rev-vdW-DF2 predicts that Ba4SiGe3 (No. 8) has a calculated bandgap of 0.0 eV.

HSE06 hybrid DFT gives In3P2Sb (P31m) a calculated bandgap of 0.4 eV.

DD-r²SCANH gives SrAu2SiS4 (I222) a calculated bandgap of 2.4 eV.

r2SCAN meta-GGA gives Co3Si (No. 194) (uniaxial strain ε = -1.5% along [1-100]) a calculated bandgap of 0.0 eV. When unstrained Co3Si (phase not stated) is measured, the band gap is 0 eV (metallic, no gap).

rev-vdW-DF2 gives GeAs2Te4 (No. 160) (R3m-type order, 30% pairs of dissimilar atoms) a calculated bandgap of 0.0 eV.

DFT (PBEsol) gives AuCu4In (No. 65) a calculated bandgap of 0.0 eV.

MS-B86bl predicts that Pt4Ag2InGa (No. 123) (-2% isotropic strain within the (001) plane) has a calculated bandgap of 0.0 eV.

DFT (PBEsol) predicts that Fe7Ga (No. 139) (keeping the Fe7Sn lattice) has a calculated bandgap of 0.0 eV.

TPSS predicts that Zr2Mo3WO16 (P1) (-1% biaxial strain in the (001) plane) has a calculated bandgap of 3.1 eV.

HSE06 hybrid DFT gives Hf2TlC MAX phase (uniaxial strain ε = +1.5% along [0001]) a calculated bandgap of 0.0 eV.

HISS gives Hf5Ir (C2/m) a calculated bandgap of 0.0 eV.

HSE06 hybrid DFT predicts that ZrMo3Se6Te2 (P3m1) has a calculated bandgap of 0.0 eV.

LAK predicts that La2FeAlO6 (No. 123) has a calculated bandgap of 0.7 eV.

HSE06 hybrid DFT predicts that Cu5PS4Cl2 (Amm2) has a calculated bandgap of 2.6 eV.

HSE06 hybrid DFT predicts that CaC2N2S2 (No. 15) has a calculated bandgap of 4.6 eV.

B3PW91 gives LiBa4Bi3O12 (No. 229) (uniaxial strain ε = +2% along [111]) a calculated bandgap of 2.3 eV.

vdW-DF-cx gives C4H10NO5Re (No. 29) (under an applied pressure of 0.5 GPa) a calculated bandgap of 3.8 eV.

HSEsol predicts that Pb3SrTa2O9 (No. 164) has a calculated bandgap of 3.7 eV.

HSE06 hybrid DFT gives Mg2Y3Al (No. 164) a calculated bandgap of 0.0 eV.

HSE06+D3(BJ) predicts that ZrSnPtSe6 (No. 146) (under an applied pressure of 1 GPa) has a calculated bandgap of 1.1 eV.

HSE06 hybrid DFT gives tantalum monoboride (TaB) (No. 62) a calculated bandgap of 0.0 eV. Measurements on TaB (Cmcm) find a band gap of 0 eV (a metal, no gap).

optB88-vdW gives Ti3C2 (No. 164) a calculated bandgap of 0.0 eV.

GW (G0W0@HSE06) predicts that In4Ga2P5As (No. 156) (uniaxial strain ε = +3% along [1-100]) has a calculated bandgap of 0.9 eV.

evGW0@r²SCAN gives Rb2SnSe2O8 (No. 166) a calculated bandgap of 5.7 eV.